{"compound": "β-Si3N4(0001) with 6.0 NH2 and 6.0 NH per nm²", "system": "reaction N-H* + Co(iPr-amd)2 → N-Co(iPr-amd)* + HiPr-amd (first ligand exchange; iPr-amd = N,N'-diisopropylacetamidinato), 1.50 nm² cell", "method": "rev-vdW-DF2//r²SCAN+rVV10", "remark": "not checked against measurements; a structure isn't fully relaxed", "adsorption energy before reaction, E(adsorbed) − E(separated) [eV]": -0.83, "energy of the separated products relative to the separated reactants [eV]": 0.60, "E(separated products, best site found) − E(separated reactants) [eV]": 0.21, "E_rxn with the gaseous product still adsorbed, relative to the separated reactants [eV]": -0.23}
{"compound": "otherwise H-covered Ge(001)-2×1", "system": "reaction AsCl3(g) → AsCl2* + Cl* (dissociative adsorption) at the two atoms of one dimer (bare Ge and bare Ge), 2.56 nm² cell", "method": "RPBE//r²SCAN+rVV10", "remark": "not checked against measurements", "adsorption energy before reaction, E(adsorbed) − E(separated) [eV]": 0.04, "reaction energy relative to the separated reactants [eV]": -1.20}
{"compound": "bare (010) surface of β-Ga₂O₃", "system": "ligand transfer O* + COF2 → O-COF* + F*, which hands F to a top Ga atom (originally bonded to 3 O), 1.37 nm² cell", "method": "rev-vdW-DF2//r²SCAN+rVV10", "remark": "not checked against measurements; the surface is metastable, as it has a lower form", "E_ads of the reactant prior to reaction (more negative = stronger binding) [eV]": -0.62, "reaction energy from the separated reactants to the product [eV]": -3.15}
{"compound": "4H-SiC(0001), with one H on each top Si atom", "system": "reaction Si-H* + AlMe3 → Si-AlMe2* + CH4 (ligand exchange on a hydrogen-ended surface), 0.98 nm² cell", "method": "HSE06-D3(BJ)//r²SCAN+rVV10 with a ωB97M-V cluster correction", "remark": "not checked against measurements; on the hexagonally stacked one of this polytype's two terraces", "E(pre-reaction complex) − E(surface) − E(gas-phase reactant) [eV]": -0.50, "reaction energy with reactants and products at infinite separation [eV]": -0.30, "net energy change for adsorption plus surface reaction, starting from separated reactants and excluding product desorption [eV]": -0.47, "desorption energy of the gaseous byproduct [eV]": 0.16}
{"compound": "otherwise H-passivated Si(001)-2×1 surface with non-rebonded SB steps", "system": "reaction Si3H8(g) → SiH(SiH3)2* + H* (dissociative adsorption) at two neighbouring atoms of a step's edge (bare Si and bare Si), 4.73 nm² cell", "method": "rev-vdW-DF2//r²SCAN+rVV10", "remark": "not checked against measurements; its electronic state is in doubt", "adsorption energy before reaction, E(adsorbed) − E(separated) [eV]": -0.49}
{"compound": "α-cristobalite SiO₂(101) with a single-silanol density of 4.9 nm⁻²", "system": "reaction O-H* + Ti(NEtMe)4 → O-Ti(NEtMe)3* + HNEtMe (first ligand exchange), 1.63 nm² cell", "method": "r²SCAN+rVV10", "remark": "not checked against measurements", "E(pre-reaction complex) − E(surface) − E(gas-phase reactant) [eV]": -1.22, "reaction energy with reactants and products at infinite separation [eV]": -1.46, "reaction energy at the best site found, after byproduct desorption and relative to the separated reactants [eV]": -1.84, "net energy change for adsorption plus surface reaction, starting from separated reactants and excluding product desorption [eV]": -1.89, "desorption energy of the gaseous byproduct [eV]": 0.44}
{"compound": "hydroxylated α-Al₂O₃(0001), with 5.1 terminal OH and 5.1 bridging OH per nm²", "system": "reaction O-H* + InMe3 → O-InMe2* + CH4 (first ligand exchange), 1.37 nm² cell", "method": "HSE06-D3(BJ)//r²SCAN+rVV10", "remark": "not checked against measurements", "E(pre-reaction complex) − E(surface) − E(gas-phase reactant) [eV]": -0.93, "reaction energy with reactants and products at infinite separation [eV]": -2.47, "net energy change for adsorption plus surface reaction, starting from separated reactants and excluding product desorption [eV]": -2.02}
{"compound": "hydroxylated MgO(111) (13.1 bridging OH nm⁻²)", "system": "etch step *Mg + *OH + HF(g) → *Mg-F + H2O(g) (HF turning OH into H2O), 0.91 nm² cell", "method": "HSE06-D3(BJ)//r²SCAN+rVV10", "remark": "not checked against measurements", "E_ads = E(surface + reactant) − E(surface) − E(reactant) [eV]": -0.85, "ΔE_rxn with reactants and products at infinite separation [eV]": -0.87, "energy of reaction from infinitely separated reactants to surface-bound products prior to desorption [eV]": -1.49, "desorption energy E_des of the volatile product [eV]": 0.61}
{"compound": "clean InN(10-10)", "system": "reaction GeH4(g) → GeH3* + H* (dissociative adsorption; GeH3 goes to the N atom and H to the In atom) at two top atoms that face each other across a trough (bare In and bare N), 1.61 nm² cell", "method": "RPBE//r²SCAN+rVV10", "remark": "not checked against measurements", "adsorption energy before reaction, E(adsorbed) − E(separated) [eV]": 0.04, "reaction energy relative to the separated reactants [eV]": -0.71}
{"compound": "HfF₄ surface with (100) orientation", "system": "ligand transfer F* + Al(CH3)3 → CH3* + AlF(CH3)2, which hands CH3 to a top Hf atom (originally bonded to 6 F; already with 2 CH3 in place of as many F), 1.52 nm² cell", "method": "rev-vdW-DF2//r²SCAN+rVV10", "remark": "not checked against measurements", "E_ads of the reactant prior to reaction (more negative = stronger binding) [eV]": -1.07, "energy of the separated products relative to the separated reactants, in the most stable surface configuration found [eV]": 0.96}
{"compound": "fluorinated rutile SnO₂(110) (9.3 F/nm²)", "system": "ligand transfer F* + HCl → Cl* + HF, which hands Cl to a top Sn atom (originally bonded to 5 O and 1 F), 1.29 nm² cell", "method": "HSE06-D3(BJ)//r²SCAN+rVV10", "remark": "not checked against measurements; sensitive to the slab's thickness", "E_ads of the reactant prior to reaction (more negative = stronger binding) [eV]": -0.32, "ΔE (separated reactants → separated products) [eV]": -0.38, "energy change from the separated reactants to the products as adsorbed, desorption not included [eV]": -0.70, "desorption energy of the product molecule [eV]": 0.31}
{"compound": "hydroxylated HfO₂(1̄11) of the monoclinic phase, with 2.3 terminal and 2.3 bridging OH groups per nm²", "system": "reaction O-H* + InCp → O-In* + CpH (first ligand exchange), 1.31 nm² cell", "method": "HSE06-D3(BJ)//r²SCAN+rVV10", "remark": "not checked against measurements", "E(pre-reaction complex) − E(surface) − E(gas-phase reactant) [eV]": -0.93, "reaction energy at the best site found, after byproduct desorption and relative to the separated reactants [eV]": -0.17}
{"compound": "amorphous Si2N2O with 1.7 NH2, 3.4 OH and 3.4 NH per nm²", "system": "etch step (*NH)2(*O)SiF + HF(g) → (*NH)(*O)SiF2 + *NH2 (HF breaking the Si-N back bond, with a neighbouring group of the surface as the proton's relay), at a site where one Si atom starts bonded to F at 1.59, O at 1.64, N at 1.69, N at 1.71 Å, 1.18 nm² cell", "method": "r²SCAN+rVV10", "remark": "not checked against measurements; one patch of a glass that a learned potential made; one site of one small amorphous model; the surface is metastable, as it has a lower form", "E_ads of the reactant prior to reaction (more negative = stronger binding) [eV]": -0.97}
{"compound": "adsorbate-free Si(001)-(2×1)", "system": "reaction SiH2Cl2(g) → SiHCl2* + H* (dissociative adsorption; SiHCl2 goes to the Sb atom and H to the Si atom) at the two atoms of one dimer (bare Si and bare Sb), 2.36 nm² cell", "method": "r²SCAN+rVV10", "remark": "not checked against measurements; a bare dimer is flat rather than buckled in some state", "adsorption energy before reaction, E(adsorbed) − E(separated) [eV]": -0.49, "energy of reaction from isolated reactants to product, at the best site identified [eV]": -0.85}
{"compound": "AlN(10-10), with one NH2 on each top Al and one H on each top N", "system": "reaction N-AlMeCl* + NH2 → N-AlMe(NH2)* + Cl (ligand's substitution by a radical; following N-H* + AlMe2Cl → N-AlMeCl* + CH4; the grafted Al is bonded to one N and one NH2 of the surface), 0.93 nm² cell", "method": "RPBE//r²SCAN+rVV10", "remark": "not checked against measurements; no other adsorption site was searched", "E(pre-reaction complex) − E(surface) − E(gas-phase reactant) [eV]": -0.01}
{"compound": "hydroxylated monoclinic ZrO2(-111), with 2.3 terminal OH, 2.3 bridging OH and 2.3 H2O per nm²", "system": "reaction O-H* + Zr(NMe2)4 → O-Zr(NMe2)3* + HNMe2 (first ligand exchange), 1.33 nm² cell", "method": "HSE06-D3(BJ)//r²SCAN+rVV10", "remark": "not checked against measurements; other bonds change too", "adsorption energy before reaction, E(adsorbed) − E(separated) [eV]": -1.68, "energy of the separated products relative to the separated reactants [eV]": -2.13, "E_rxn with the gaseous product still adsorbed, relative to the separated reactants [eV]": -1.85}
{"compound": "CdF₂ surface with (111) orientation", "system": "ligand transfer F* + TiCl4 → Cl* + TiFCl3, which hands Cl to a top Cd atom (originally bonded to 7 F), 1.50 nm² cell", "method": "rev-vdW-DF2//r²SCAN+rVV10", "remark": "not checked against measurements", "E_ads of the reactant prior to reaction (more negative = stronger binding) [eV]": -1.21, "ΔE (separated reactants → separated products) [eV]": -0.94, "energy change from the separated reactants to the products as adsorbed, desorption not included [eV]": -1.77, "desorption energy of the product molecule [eV]": 0.83}
{"compound": "bare anatase TiO₂(001)", "system": "etch step CHF3(g) → CF2 (near the surface, with no covalent bond to it) + F (on 1 Ti) + H (on 1 O), with the surface's Ti-O parted (CHF3 breaking its C-F bond), 1.28 nm² cell", "method": "ωB97M-V//r²SCAN+rVV10", "remark": "not checked against measurements; the surface is metastable, as it has a lower form", "E_ads of the reactant prior to reaction (more negative = stronger binding) [eV]": -0.62, "reaction energy from the separated reactants to the product [eV]": -0.22}
{"compound": "ZnF2(110)", "system": "ligand transfer F* + AlCl2(CH3) → Cl* + AlFCl(CH3), which hands Cl to a top Zn atom (originally bonded to 5 F), 1.65 nm² cell", "method": "rev-vdW-DF2//r²SCAN+rVV10", "remark": "not checked against measurements", "E_ads of the reactant prior to reaction (more negative = stronger binding) [eV]": -2.32, "ΔE (separated reactants → separated products) [eV]": -0.55}
{"compound": "otherwise bare GaN(101̄0)", "system": "reaction N2H4(g) + C2H5* → N2H3* + C2H6(g) (exchange with a surface group; the molecule's H atom bonds to the surface group's C atom, and the rest of the molecule stays on the surface) at a surface Ga atom, a neighbouring N bears H, 1.32 nm² cell", "method": "ωB97M-V//r²SCAN+rVV10", "remark": "not checked against measurements", "adsorption energy before reaction, E(adsorbed) − E(separated) [eV]": -2.11, "energy of the separated products relative to the separated reactants [eV]": -0.41, "E_rxn with the gaseous product still adsorbed, relative to the separated reactants [eV]": -0.86, "desorption energy E_des (gaseous product) [eV]": 0.45}
{"compound": "adsorbate-free GaAs(110) at an in-plane lattice strain of +1.5%", "system": "reaction PH3(g) → PH2* + H* (dissociative adsorption; PH2 goes to the Ga atom and H to the As atom) at two bonded surface atoms (bare Ga and bare As), 1.39 nm² cell", "method": "r²SCAN+rVV10", "remark": "not checked against measurements", "adsorption energy before reaction, E(adsorbed) − E(separated) [eV]": -0.83, "reaction energy relative to the separated reactants [eV]": -0.60}
{"compound": "TiN(111), with a full layer of NH in the places of the next N", "system": "reaction N-H* + SiH2(NEt2)2 → N-SiH2(NEt2)* + HNEt2 (first ligand exchange), 0.93 nm² cell", "method": "rev-vdW-DF2//r²SCAN+rVV10", "remark": "not checked against measurements", "adsorption energy before reaction, E(adsorbed) − E(separated) [eV]": -0.74, "energy of the separated products relative to the separated reactants [eV]": 0.45, "E(separated products, best site found) − E(separated reactants) [eV]": -0.71}
{"compound": "clean (110) surface of AlAs", "system": "reaction Te(C2H5)2(g) → TeC2H5* + C2H5* (dissociative adsorption; TeC2H5 goes to the As atom and C2H5 to the Al atom) at two bonded surface atoms (bare Al and bare As), 1.36 nm² cell", "method": "r²SCAN+rVV10", "remark": "not checked against measurements", "E(pre-reaction complex) − E(surface) − E(gas-phase reactant) [eV]": -1.56, "reaction energy relative to the separated reactants [eV]": -1.60}
{"compound": "otherwise H-terminated diamond (110) surface", "system": "reaction H(g) + F* → HF(g) (abstraction by a radical) at a surface C atom, a neighbouring C bears H, 1.07 nm² cell", "method": "rev-vdW-DF2//r²SCAN+rVV10", "remark": "not checked against measurements", "adsorption energy before reaction, E(adsorbed) − E(separated) [eV]": -0.08, "energy of the separated products relative to the separated reactants [eV]": -1.24, "E_rxn with the gaseous product still adsorbed, relative to the separated reactants [eV]": -1.28, "desorption energy E_des (gaseous product) [eV]": 0.04}
{"compound": "Si₀.₅Ge₀.₅(100) surface with OH on the Si atom and H on the Ge atom of every dimer, on alternating sides of the dimer row", "system": "etch step (*Ge)(*GeH)(*Si)Si(OH) + HCl(g) → (*GeH)(*Si)SiCl(OH) + *GeH (HCl breaking the Si-Ge back bond), at the Si that starts bonded to O at 1.66, Si at 2.36, Ge at 2.39 and Ge at 2.47 Å, whose 2.39 Å bond breaks, 1.22 nm² cell", "method": "rev-vdW-DF2//r²SCAN+rVV10", "remark": "not checked against measurements; one random arrangement of the alloy", "E_ads = E(surface + reactant) − E(surface) − E(reactant) [eV]": -0.49, "reaction energy from separated reactants to product [eV]": -0.33}
{"compound": "SnF₄ surface with (001) orientation", "system": "ligand transfer F* + GeCl4 → Cl* + GeFCl3, which hands Cl to a top Sn atom (originally bonded to 6 F), 1.65 nm² cell", "method": "ωB97M-V//r²SCAN+rVV10", "remark": "not checked against measurements", "E_ads of the reactant prior to reaction (more negative = stronger binding) [eV]": -0.40, "ΔE (separated reactants → separated products) [eV]": -0.26, "energy change from the separated reactants to the products as adsorbed, desorption not included [eV]": -0.79, "desorption energy of the product molecule [eV]": 0.53}
{"compound": "hydroxylated w-ZnO(101̄0) (3.0 terminal OH, 3.0 bridging OH and 3.0 H₂O per nm²)", "system": "reaction O-H* + Si2Cl6 → O-Si(SiCl3)Cl2* + HCl (first ligand exchange; SiCl3 = trichlorosilyl), 1.34 nm² cell", "method": "rev-vdW-DF2//r²SCAN+rVV10", "remark": "not checked against measurements; that state lies past the path's highest saddle", "adsorption energy before reaction, E(adsorbed) − E(separated) [eV]": -0.80}
{"compound": "β-ZrF₄(100) + 1 ZrF₄ unit", "system": "ligand transfer F* + AlCl(CH3)2 → CH3* + AlFCl(CH3), which hands CH3 to the added Zr atom (originally bonded to 6 F), 1.54 nm² cell", "method": "ωB97M-V//r²SCAN+rVV10", "remark": "not checked against measurements", "E_ads of the reactant prior to reaction (more negative = stronger binding) [eV]": -1.62, "energy of the separated products relative to the separated reactants, in the most stable surface configuration found [eV]": 0.43}